{"formula": "bare W(110)", "case": "C atom (bonded to H, N and 2 C; one of 2 alike) of intact adsorbed SiH3(NiPr2), coverage 0.88 per nm²", "xc": "r2SCAN ΔSCF on r2SCAN+rVV10 geometries", "remark": "not checked against measurements; partly dissociated, with a bond stretched by over 18%; at best metastable, as a reacted form is lower; the hole is probably overscreened in this small cell; a charge-transfer final state, so the main line may lie higher", "core-level C 1s binding-energy shift (relative to C bonded to H, N and 2 C in gaseous SiH3(NiPr2), after adding the adsorbate-free surface's work function) [eV]": -0.68, "final-state (screening) part of the C 1s shift (relative to C bonded to H, N and 2 C in gaseous SiH3(NiPr2), after adding the adsorbate-free surface's work function) [eV]": -1.49}